Computed values

According to DFT-PBEsol, hexagonal hafnium mononitride(11-20) [P63mc] (6.9 Å film) has a work function of 3.75 eV. When HfN (Fm-3m) is measured, the work function is 3.7 eV.

According to DFT-PBE, monoclinic BaCa5(100) [C2/m] (9.8 Å film) has a work function of 2.74 eV.

At the DFT (LDA) level, a sheet of GeSSe [P3m1] (3 layers) (remark: doubtful) shows a work function of 5.82 eV.

According to DFT (LDA), aluminum(001) (10.1 Å film) has a work function of 4.45 eV. In experiments on it, the work function is 4.41 eV (fcc, (001) face).

According to DFT-PBEsol, tetragonal GaGeMn(100) [P4/nmm] (7.9 Å film) has a work function of 4.52 eV.

At the DFT (r2SCAN) level, monoclinic Cu5Ni2(100) [C2/m] (8.2 Å film) shows a work function of 4.57 eV.

According to DFT (LDA), orthorhombic AsNbPTa(010) [Imm2] (10.2 Å film) has a work function of 4.86 eV.

According to DFT-PBE, the (11-20) surface of GeSiC2 [R3m] (6.4 Å film) has a work function of 4.72 eV.

At the DFT (r2SCAN) level, L10 MnPt(110) (10.1 Å film) (remark: not the ground state) shows a work function of 4.54 eV.

According to DFT (r2SCAN), cubic strontium disilicide(001) [P4332] (6.5 Å film) has a work function of 3.40 eV.

According to DFT-PBE, a (110) film of HfNiSi (about 10 Å thick (on the ordered crystal's own axes), with V for the outermost Hf) has a work function of 4.64 eV.

At the DFT (r2SCAN) level, trigonal AlCuNi(11-20) [P3m1] (4.0 Å film) shows a work function of 4.45 eV.